Relaxed structures from a DFT study of interstitial C at the prismatic ⟨a⟩ edge dislocation in Ti (P63/mmc)

They can include metastable forms and reference structures, such as a clean host or a free molecule. Learned potentials proposed many of the starting structures, and made any amorphous part.

The defect in the dipole's cell (CTi648), relaxed in PBEsol with the first 430 atoms held:
649
Lattice="39.0903 0 0 1.3669 30.2865 0 0 0 9.1859" pbc="T T T"
Ti 26.39 1.419 0.001
Ti 23.411 1.481 0.001
Ti 20.424 1.571 0.001
Ti 2.349 1.72 0.001
Ti 17.387 1.731 0.001
Ti 5.351 1.794 0.001
Ti 8.366 1.8 0.001
Ti 11.387 1.804 0.001
Ti 14.396 1.802 0.001
Ti 24.913 3.932 0.001
Ti 27.893 3.876 0.001
Ti 30.874 3.868 0.001
Ti 33.861 3.909 0.001
Ti 21.937 4.013 0.001
Ti 36.849 3.979 0.001
Ti 0.764 4.079 0.001
Ti 18.945 4.115 0.001
Ti 3.854 4.269 0.001
Ti 6.862 4.295 0.001
Ti 9.87 4.295 0.001
Ti 12.877 4.305 0.001
Ti 15.878 4.289 0.001
Ti 26.432 6.398 0.001
Ti 29.382 6.362 0.001
Ti 32.337 6.375 0.001
Ti 35.302 6.436 0.001
Ti 23.477 6.478 0.001
Ti 38.282 6.525 0.001
Ti 2.228 6.642 0.002
Ti 20.506 6.574 0.001
Ti 17.483 6.685 0.001
Ti 5.391 6.898 0.001
Ti 8.375 6.884 0.002
Ti 11.351 6.891 0.001
Ti 14.333 6.92 0.001
Ti 27.943 8.894 0.002
Ti 30.827 8.877 0.002
Ti 33.71 8.913 0.002
Ti 25.071 8.961 0.001
Ti 36.578 9 0.001
Ti 22.211 9.059 0.001
Ti 39.423 9.109 0.001
Ti 19.377 9.171 0.001
Ti 3.113 9.296 0.001
Ti 16.602 9.344 0.001
Ti 5.839 9.607 0.001
Ti 8.523 9.632 0
Ti 11.192 9.638 0.001
Ti 13.875 9.627 0
Ti 29.385 11.42 0.002
Ti 32.224 11.43 0.001
Ti 26.554 11.479 0.002
Ti 23.729 11.575 0.001
Ti 20.923 11.703 0.001
Ti 1.561 11.802 0.001
Ti 18.141 11.864 0.001
Ti 4.327 12.024 0.001
Ti 15.372 12.058 0
Ti 7.117 12.158 0
Ti 9.85 12.176 0
Ti 12.583 12.172 0
Ti 27.993 14.013 0.002
Ti 25.189 14.102 0.001
Ti 22.401 14.231 0.001
Ti 19.621 14.385 0.001
Ti 16.836 14.532 0
Ti 5.649 14.619 0
Ti 14.035 14.642 0
Ti 8.451 14.713 0
Ti 11.234 14.721 0
Ti 23.858 16.759 0.001
Ti 21.082 16.904 0.001
Ti 18.288 17.035 0.001
Ti 15.478 17.134 0
Ti 7.008 17.199 0
Ti 12.66 17.216 0
Ti 9.834 17.254 0
Ti 22.557 19.407 0.001
Ti 19.756 19.527 0.001
Ti 16.933 19.626 0.001
Ti 8.393 19.742 0
Ti 14.098 19.705 0
Ti 11.25 19.751 0
Ti 24.06 21.888 0.001
Ti 21.252 21.999 0.001
Ti 18.423 22.095 0.001
Ti 9.806 22.24 0
Ti 12.693 22.23 0
Ti 15.567 22.177 0
Ti 23.085 24.453 0.001
Ti 17.145 24.63 0.001
Ti 20.098 24.551 0.001
Ti 8.299 24.703 0.001
Ti 11.252 24.716 0.001
Ti 14.201 24.69 0
Ti 24.738 26.79 0.001
Ti 21.702 26.948 0.001
Ti 15.732 27.129 0.001
Ti 18.709 27.059 0.001
Ti 9.754 27.17 0.001
Ti 12.748 27.167 0.001
Ti 23.264 29.322 0.001
Ti 26.247 29.258 0.001
Ti 20.234 29.476 0.001
Ti 8.236 29.614 0.001
Ti 11.249 29.623 0.001
Ti 14.257 29.614 0.001
Ti 17.243 29.571 0.001
Ti 24.876 0.684 2.297
Ti 21.884 0.766 2.297
Ti 18.854 0.921 2.297
Ti 3.864 1.004 2.298
Ti 6.856 1.041 2.298
Ti 9.875 1.048 2.298
Ti 12.889 1.037 2.298
Ti 15.872 0.995 2.297
Ti 26.385 3.129 2.298
Ti 29.379 3.104 2.298
Ti 23.403 3.187 2.298
Ti 20.412 3.292 2.297
Ti 38.373 3.281 2.298
Ti 2.346 3.454 2.298
Ti 5.339 3.489 2.298
Ti 8.357 3.471 2.298
Ti 11.383 3.473 2.298
Ti 14.395 3.491 2.297
Ti 17.376 3.454 2.297
Ti 24.949 5.619 2.298
Ti 27.9 5.572 2.298
Ti 30.854 5.567 2.298
Ti 33.814 5.604 2.298
Ti 22 5.694 2.297
Ti 36.776 5.669 2.298
Ti 0.678 5.772 2.298
Ti 19.022 5.796 2.297
Ti 3.771 5.925 2.298
Ti 6.843 5.861 2.298
Ti 9.865 5.852 2.298
Ti 12.887 5.869 2.298
Ti 15.95 5.94 2.297
Ti 29.377 8.042 2.298
Ti 23.627 8.146 2.298
Ti 26.494 8.072 2.298
Ti 32.266 8.056 2.298
Ti 35.148 8.111 2.298
Ti 20.787 8.239 2.297
Ti 38.002 8.199 2.298
Ti 1.756 8.311 2.298
Ti 7.156 8.42 2.299
Ti 9.861 8.409 2.297
Ti 12.566 8.43 2.298
Ti 17.958 8.35 2.297
Ti 4.507 8.522 2.297
Ti 15.214 8.545 2.297
Ti 27.948 10.547 2.298
Ti 30.805 10.533 2.298
Ti 25.107 10.613 2.298
Ti 33.66 10.571 2.298
Ti 22.278 10.708 2.297
Ti 36.501 10.655 2.298
Ti 19.467 10.822 2.297
Ti 39.325 10.765 2.298
Ti 3.027 10.933 2.298
Ti 8.491 11.031 2.296
Ti 11.216 11.036 2.297
Ti 16.682 10.976 2.297
Ti 5.783 11.106 2.297
Ti 13.925 11.126 2.296
Ti 29.373 13.038 2.298
Ti 26.55 13.103 2.298
Ti 23.738 13.198 2.298
Ti 20.94 13.322 2.297
Ti 18.159 13.468 2.297
Ti 4.312 13.583 2.297
Ti 15.382 13.616 2.296
Ti 7.101 13.678 2.296
Ti 9.845 13.676 2.296
Ti 12.59 13.691 2.296
Ti 25.184 15.696 2.298
Ti 22.398 15.835 2.297
Ti 19.62 15.993 2.297
Ti 16.836 16.133 2.297
Ti 14.029 16.231 2.296
Ti 8.444 16.283 2.297
Ti 11.225 16.29 2.296
Ti 23.875 18.347 2.297
Ti 21.103 18.517 2.297
Ti 18.306 18.656 2.297
Ti 12.653 18.835 2.297
Ti 15.484 18.76 2.297
Ti 9.82 18.866 2.297
Ti 22.653 21.05 2.297
Ti 19.839 21.173 2.297
Ti 16.987 21.277 2.297
Ti 8.358 21.395 2.297
Ti 11.242 21.402 2.297
Ti 14.12 21.357 2.297
Ti 21.61 23.662 2.297
Ti 15.668 23.847 2.297
Ti 18.626 23.76 2.297
Ti 9.772 23.919 2.297
Ti 12.721 23.905 2.297
Ti 23.175 26.125 2.297
Ti 20.179 26.227 2.297
Ti 17.201 26.312 2.297
Ti 8.265 26.399 2.297
Ti 11.247 26.414 2.297
Ti 14.226 26.38 2.297
Ti 24.735 28.515 2.297
Ti 21.695 28.668 2.297
Ti 6.75 28.849 2.297
Ti 15.731 28.833 2.297
Ti 18.706 28.764 2.297
Ti 9.744 28.885 2.297
Ti 12.745 28.879 2.297
Ti 26.39 1.419 4.594
Ti 23.411 1.481 4.594
Ti 20.424 1.571 4.594
Ti 2.349 1.72 4.594
Ti 17.387 1.73 4.594
Ti 5.351 1.794 4.594
Ti 8.366 1.8 4.594
Ti 11.387 1.803 4.594
Ti 14.396 1.802 4.594
Ti 24.913 3.932 4.594
Ti 27.893 3.875 4.594
Ti 30.874 3.868 4.594
Ti 33.861 3.909 4.594
Ti 21.937 4.013 4.594
Ti 36.849 3.979 4.594
Ti 0.764 4.079 4.594
Ti 18.945 4.115 4.594
Ti 3.854 4.269 4.594
Ti 6.862 4.295 4.594
Ti 9.87 4.295 4.594
Ti 12.877 4.305 4.594
Ti 15.878 4.289 4.594
Ti 26.432 6.398 4.594
Ti 29.382 6.362 4.594
Ti 32.337 6.375 4.594
Ti 35.302 6.436 4.594
Ti 23.477 6.478 4.594
Ti 38.282 6.525 4.594
Ti 2.228 6.642 4.595
Ti 20.506 6.574 4.594
Ti 17.483 6.685 4.594
Ti 5.39 6.898 4.594
Ti 8.375 6.884 4.595
Ti 11.351 6.89 4.594
Ti 14.332 6.92 4.594
Ti 27.943 8.894 4.594
Ti 30.827 8.877 4.595
Ti 33.71 8.913 4.595
Ti 25.071 8.961 4.594
Ti 36.578 9 4.594
Ti 22.211 9.059 4.594
Ti 39.423 9.109 4.594
Ti 19.377 9.171 4.594
Ti 3.113 9.296 4.594
Ti 16.602 9.344 4.594
Ti 5.839 9.607 4.594
Ti 8.523 9.632 4.593
Ti 11.192 9.638 4.594
Ti 13.875 9.628 4.593
Ti 29.385 11.419 4.595
Ti 32.224 11.43 4.594
Ti 26.554 11.479 4.594
Ti 23.729 11.575 4.594
Ti 20.923 11.703 4.594
Ti 1.561 11.802 4.594
Ti 18.142 11.864 4.594
Ti 4.327 12.024 4.593
Ti 15.372 12.058 4.593
Ti 7.117 12.158 4.593
Ti 9.85 12.176 4.593
Ti 12.583 12.172 4.593
Ti 27.993 14.013 4.594
Ti 25.189 14.102 4.594
Ti 22.401 14.23 4.594
Ti 19.621 14.385 4.594
Ti 16.836 14.532 4.593
Ti 5.649 14.619 4.593
Ti 14.035 14.642 4.593
Ti 8.451 14.714 4.593
Ti 11.234 14.721 4.593
Ti 23.858 16.759 4.594
Ti 21.082 16.904 4.594
Ti 18.288 17.035 4.594
Ti 15.478 17.134 4.593
Ti 7.008 17.199 4.593
Ti 12.66 17.216 4.593
Ti 9.834 17.254 4.593
Ti 22.557 19.407 4.594
Ti 19.756 19.527 4.594
Ti 16.933 19.626 4.593
Ti 8.393 19.742 4.593
Ti 14.098 19.705 4.593
Ti 11.25 19.751 4.593
Ti 24.06 21.888 4.594
Ti 21.252 21.999 4.594
Ti 18.423 22.095 4.593
Ti 9.806 22.24 4.593
Ti 12.693 22.23 4.593
Ti 15.567 22.177 4.593
Ti 23.085 24.453 4.594
Ti 17.145 24.63 4.593
Ti 20.098 24.551 4.594
Ti 8.299 24.703 4.593
Ti 11.252 24.716 4.593
Ti 14.201 24.69 4.593
Ti 24.738 26.79 4.594
Ti 21.702 26.948 4.594
Ti 15.732 27.129 4.594
Ti 18.709 27.059 4.594
Ti 9.754 27.17 4.594
Ti 12.748 27.167 4.594
Ti 23.264 29.322 4.594
Ti 26.247 29.258 4.594
Ti 20.234 29.476 4.594
Ti 8.236 29.614 4.594
Ti 11.249 29.623 4.594
Ti 14.257 29.615 4.594
Ti 17.243 29.571 4.594
Ti 24.876 0.684 6.89
Ti 21.884 0.766 6.89
Ti 18.854 0.92 6.89
Ti 3.864 1.004 6.89
Ti 6.856 1.041 6.891
Ti 9.875 1.048 6.891
Ti 12.889 1.037 6.89
Ti 15.872 0.995 6.89
Ti 26.385 3.129 6.891
Ti 29.379 3.104 6.891
Ti 23.403 3.187 6.89
Ti 20.412 3.292 6.89
Ti 38.373 3.281 6.891
Ti 2.346 3.454 6.891
Ti 5.339 3.489 6.891
Ti 8.357 3.471 6.891
Ti 11.383 3.473 6.891
Ti 14.395 3.491 6.89
Ti 17.376 3.454 6.89
Ti 24.949 5.619 6.891
Ti 27.901 5.572 6.891
Ti 30.854 5.567 6.891
Ti 33.814 5.604 6.891
Ti 22 5.694 6.89
Ti 36.776 5.669 6.891
Ti 0.678 5.773 6.891
Ti 19.022 5.796 6.89
Ti 3.771 5.925 6.891
Ti 6.843 5.861 6.89
Ti 9.865 5.852 6.891
Ti 12.887 5.869 6.891
Ti 15.95 5.94 6.89
Ti 29.377 8.042 6.891
Ti 23.627 8.146 6.891
Ti 26.494 8.072 6.891
Ti 32.266 8.056 6.891
Ti 35.148 8.111 6.891
Ti 20.787 8.239 6.89
Ti 38.002 8.199 6.891
Ti 1.756 8.311 6.891
Ti 7.156 8.42 6.893
Ti 9.861 8.409 6.89
Ti 12.566 8.43 6.89
Ti 17.958 8.35 6.89
Ti 4.507 8.522 6.89
Ti 15.214 8.545 6.89
Ti 27.948 10.547 6.891
Ti 30.805 10.533 6.891
Ti 25.107 10.613 6.891
Ti 33.66 10.571 6.891
Ti 22.278 10.708 6.89
Ti 36.501 10.655 6.891
Ti 19.467 10.822 6.89
Ti 39.325 10.765 6.891
Ti 3.027 10.933 6.891
Ti 8.491 11.031 6.889
Ti 11.216 11.037 6.89
Ti 16.682 10.977 6.89
Ti 5.783 11.106 6.89
Ti 13.925 11.126 6.889
Ti 29.373 13.038 6.891
Ti 26.55 13.103 6.891
Ti 23.738 13.198 6.891
Ti 20.94 13.322 6.89
Ti 18.159 13.468 6.89
Ti 4.312 13.583 6.89
Ti 15.382 13.616 6.889
Ti 7.101 13.678 6.889
Ti 9.845 13.676 6.89
Ti 12.59 13.691 6.889
Ti 25.184 15.696 6.891
Ti 22.398 15.835 6.89
Ti 19.62 15.993 6.89
Ti 16.835 16.133 6.89
Ti 14.029 16.231 6.89
Ti 8.444 16.283 6.89
Ti 11.226 16.29 6.89
Ti 23.875 18.347 6.89
Ti 21.103 18.517 6.89
Ti 18.306 18.656 6.89
Ti 12.653 18.835 6.89
Ti 15.484 18.76 6.89
Ti 9.82 18.866 6.89
Ti 22.653 21.05 6.89
Ti 19.839 21.173 6.89
Ti 16.987 21.277 6.89
Ti 8.358 21.395 6.89
Ti 11.242 21.402 6.89
Ti 14.12 21.357 6.89
Ti 21.61 23.662 6.89
Ti 15.668 23.847 6.89
Ti 18.626 23.76 6.89
Ti 9.772 23.919 6.89
Ti 12.721 23.905 6.89
Ti 23.175 26.124 6.89
Ti 20.179 26.227 6.89
Ti 17.201 26.312 6.89
Ti 8.265 26.399 6.89
Ti 11.247 26.414 6.89
Ti 14.226 26.38 6.89
Ti 24.735 28.515 6.89
Ti 21.695 28.668 6.89
Ti 6.75 28.849 6.89
Ti 15.731 28.832 6.89
Ti 18.706 28.764 6.89
Ti 9.744 28.885 6.89
Ti 12.745 28.879 6.89
Ti 29.382 1.392 0.002
Ti 35.377 1.458 0.003
Ti 35.055 11.506 0.001
Ti 37.869 11.624 0.002
Ti 30.787 13.966 0.003
Ti 33.587 14.025 0.003
Ti 36.385 14.138 0.002
Ti 2.849 14.489 0.001
Ti 26.632 16.626 0.003
Ti 29.408 16.563 0.006
Ti 32.134 16.554 0.015
Ti 37.696 16.804 0.011
Ti 33.467 19.12 0.01
Ti 28.061 19.151 0.004
Ti 30.767 19.242 0.011
Ti 25.327 19.262 0.003
Ti 36.199 19.277 0.021
Ti 2.716 19.581 0.001
Ti 5.546 19.676 -0.001
Ti 26.768 21.739 0.001
Ti 29.404 21.856 0.023
Ti 1.2 22.046 0.002
Ti 6.918 22.208 0
Ti 26.208 24.342 0.003
Ti 29.257 24.413 0.009
Ti 32.279 24.417 0.037
Ti 2.421 24.577 0.002
Ti 5.355 24.655 0
Ti 27.735 26.783 0.006
Ti 30.757 26.8 0.004
Ti 36.832 26.759 0.015
Ti 6.77 27.14 0.002
Ti 29.247 29.228 0.001
Ti 32.266 29.238 0.005
Ti 35.261 29.248 0.006
Ti 2.248 29.488 0.002
Ti 36.968 23.72 2.105
Ti 27.877 0.652 2.301
Ti 30.892 0.663 2.297
Ti 33.888 0.692 2.294
Ti 36.909 0.777 2.296
Ti 0.872 0.942 2.294
Ti 32.376 3.126 2.299
Ti 35.368 3.182 2.295
Ti 32.21 13.05 2.299
Ti 35.033 13.132 2.3
Ti 37.845 13.249 2.297
Ti 1.538 13.407 2.298
Ti 30.774 15.534 2.304
Ti 27.975 15.59 2.299
Ti 33.583 15.613 2.299
Ti 36.374 15.737 2.298
Ti 39.161 15.906 2.296
Ti 2.842 16.095 2.295
Ti 5.64 16.21 2.297
Ti 29.398 18.072 2.3
Ti 32.122 18.077 2.307
Ti 26.632 18.16 2.299
Ti 34.893 18.186 2.303
Ti 37.673 18.428 2.286
Ti 1.338 18.61 2.293
Ti 4.156 18.724 2.296
Ti 6.988 18.82 2.297
Ti 28.089 20.608 2.296
Ti 30.733 20.607 2.315
Ti 33.389 20.588 2.273
Ti 25.396 20.857 2.298
Ti 36.045 20.988 2.28
Ti 38.864 21.098 2.272
Ti 2.618 21.24 2.292
Ti 5.476 21.333 2.294
Ti 27.797 23.342 2.306
Ti 30.772 23.371 2.319
Ti 24.655 23.554 2.301
Ti 39.965 23.721 2.291
Ti 3.867 23.803 2.292
Ti 6.825 23.885 2.296
Ti 26.251 25.973 2.3
Ti 29.267 25.971 2.303
Ti 32.302 25.981 2.297
Ti 35.24 26.042 2.261
Ti 38.439 26.175 2.289
Ti 2.312 26.281 2.28
Ti 5.279 26.345 2.295
Ti 27.736 28.47 2.298
Ti 30.759 28.47 2.299
Ti 33.775 28.477 2.311
Ti 36.806 28.559 2.273
Ti 39.855 28.707 2.296
Ti 3.771 28.788 2.295
Ti 33.948 23.264 2.373
C 35.739 22.727 3.394
Ti 29.386 1.389 4.593
Ti 32.387 1.407 4.596
Ti 35.375 1.473 4.588
Ti 38.383 1.553 4.593
Ti 35.055 11.507 4.596
Ti 37.869 11.627 4.593
Ti 30.788 13.963 4.596
Ti 33.586 14.029 4.596
Ti 36.387 14.141 4.594
Ti 39.161 14.312 4.593
Ti 2.849 14.492 4.59
Ti 26.628 16.624 4.596
Ti 29.401 16.563 4.601
Ti 32.138 16.561 4.602
Ti 34.921 16.646 4.6
Ti 37.69 16.825 4.587
Ti 1.379 16.99 4.588
Ti 4.188 17.103 4.594
Ti 28.057 19.143 4.595
Ti 33.436 19.133 4.613
Ti 30.748 19.196 4.615
Ti 25.325 19.261 4.596
Ti 36.219 19.297 4.589
Ti 38.968 19.478 4.598
Ti 2.705 19.589 4.588
Ti 5.544 19.678 4.588
Ti 26.767 21.735 4.591
Ti 29.396 21.844 4.6
Ti 32.042 21.823 4.552
Ti 37.39 22.045 4.552
Ti 1.194 22.053 4.579
Ti 4.041 22.139 4.593
Ti 6.916 22.209 4.59
Ti 26.212 24.342 4.599
Ti 35.53 24.349 4.647
Ti 29.274 24.409 4.596
Ti 32.342 24.396 4.608
Ti 38.526 24.5 4.648
Ti 2.402 24.59 4.572
Ti 5.355 24.656 4.587
Ti 27.739 26.782 4.592
Ti 30.794 26.784 4.592
Ti 33.812 26.761 4.607
Ti 36.821 26.854 4.564
Ti 39.893 26.983 4.592
Ti 3.783 27.078 4.596
Ti 6.768 27.141 4.591
Ti 29.25 29.216 4.596
Ti 32.269 29.231 4.592
Ti 35.295 29.26 4.593
Ti 38.275 29.325 4.596
Ti 2.25 29.495 4.586
Ti 5.247 29.574 4.594
Ti 34.643 21.691 4.783
Ti 27.874 0.654 6.889
Ti 30.884 0.661 6.889
Ti 33.901 0.693 6.891
Ti 36.9 0.784 6.886
Ti 0.87 0.938 6.89
Ti 32.375 3.129 6.888
Ti 35.365 3.18 6.893
Ti 32.21 13.05 6.892
Ti 35.033 13.136 6.891
Ti 37.843 13.245 6.891
Ti 1.541 13.406 6.889
Ti 30.775 15.535 6.893
Ti 27.975 15.589 6.893
Ti 33.579 15.616 6.895
Ti 36.384 15.735 6.888
Ti 39.159 15.91 6.887
Ti 2.84 16.084 6.887
Ti 5.643 16.207 6.888
Ti 29.394 18.076 6.903
Ti 32.123 18.072 6.909
Ti 26.632 18.162 6.894
Ti 34.908 18.226 6.876
Ti 37.664 18.386 6.896
Ti 1.36 18.596 6.879
Ti 4.161 18.732 6.885
Ti 6.987 18.818 6.888
Ti 28.089 20.606 6.894
Ti 30.725 20.628 6.91
Ti 25.398 20.859 6.893
Ti 36.158 20.851 6.915
Ti 38.885 21.141 6.854
Ti 2.615 21.23 6.885
Ti 5.486 21.329 6.885
Ti 27.798 23.343 6.894
Ti 30.769 23.398 6.902
Ti 33.732 23.398 6.927
Ti 24.652 23.554 6.892
Ti 36.911 23.584 6.942
Ti 40.027 23.699 6.883
Ti 3.875 23.819 6.879
Ti 6.822 23.882 6.889
Ti 26.25 25.976 6.892
Ti 29.249 25.976 6.888
Ti 32.269 25.964 6.9
Ti 35.306 26.049 6.89
Ti 38.367 26.206 6.872
Ti 2.288 26.257 6.886
Ti 5.29 26.344 6.887
Ti 27.733 28.468 6.893
Ti 30.762 28.469 6.891
Ti 33.769 28.499 6.876
Ti 36.787 28.542 6.906
Ti 39.869 28.715 6.88
Ti 3.762 28.792 6.886
Ti 33.351 20.609 6.957
Ti 37.492 21.884 9.144
Ti 38.59 24.515 9.129
Ti 32.384 1.417 9.182
Ti 38.38 1.555 9.184
Ti 39.164 14.308 9.184
Ti 34.923 16.649 9.178
Ti 1.382 16.984 9.184
Ti 4.191 17.101 9.18
Ti 38.993 19.47 9.158
Ti 34.744 21.76 9.15
Ti 32.087 21.866 9.176
Ti 4.049 22.139 9.174
Ti 35.261 24.409 9.163
Ti 33.769 26.825 9.164
Ti 39.88 26.996 9.169
Ti 3.793 27.084 9.174
Ti 38.293 29.328 9.177
Ti 5.246 29.577 9.184
